{"compound": "ordered W0.75Mo0.25O3", "space_group": "Pmm2", "system": "at 12 gigapascals", "method": "CHGNet 0.3.0 (machine-learned potential)", "volume per atom [A^3/atom]": 14}